First-principles data

compound; symmetry; case; functional; remark; result
CsClF₆; No. 166; (112̄0) surface plane, 5.7 Å thick layer; SG4; -; conduction band minimum below the vacuum level 4.37 eV
ZrSnSe₄; -; Zr-site Y (YZr) in a sheet, 1-in-4 replacement; r²SCAN; -; "theoretical max. energy gap near E_F 0.819 eV; theoretical E_gap (HOMO-LUMO) 0.000 eV"
Ti2TaSi2; P4/mbm; (101) surface, 9.0 Å film; r²SCAN; -; surface formation energy 2.67 J/m²
HfOsP; No. 157; P-site As (AsP) (next to 6 Hf and 3 Os), 1-in-9 replacement; SCAN; -; D(E) averaged from about 0.4 eV below to about 0.4 eV above E_F 0.418 states/eV per atom
CaTaAs₂; No. 166; As-site P (PAs), 1-in-14 replacement; r²SCAN; -; D(E) averaged from about 0.4 eV below to about 0.4 eV above E_F 0.412 states/eV per atom
Ag₄Co₃IrTe₈; No. 166; -; r²SCAN; -; D(E) averaged from about 0.4 eV below to about 0.4 eV above E_F 0.277 states/eV per atom
ZnCd₃Sn₄As₆Sb₂; No. 1; -; HSE; doubtful: it includes the strain energy of another functional's geometry; mixing energy relative to Cd₂Sn₂As₃Sb and Zn₂Sn₂As₃Sb in the C2 structure 5.768 meV per atom
SrCuMnSe₃; No. 11; -; r²SCAN; -; "cell parameter a 8.113 Å; cell parameter along the b axis 3.977 Å; lattice parameter c 8.787 Å"
AgCu₈Se₆; No. 148; Se-site I (ISe), 1-in-12 replacement; r²SCAN; -; D(E) averaged from about 0.4 eV below to about 0.4 eV above E_F 0.506 states/eV per atom
Ti2Sn; I4/mmm; (001) surface, 18.0 Å film; r²SCAN; -; "average nearest-neighbor distance 2.856 Å; slab thickness between the outermost nuclei 16.35 Å; minimum nearest-neighbour distance 2.831 Å"
Ga₄Al₂P₃Sb₃; No. 8; Al-site Ge (GeAl) (next to 2 P and 2 Sb), 1-in-6 replacement; GGA-PBEsol; -; ΔE_sub 1.29 eV
rutile SnO₂; No. 136; Sn-site Rh (RhSn), 1-in-16 replacement; GGA-PBEsol; -; theoretical E_gap (HOMO-LUMO) 0.162 eV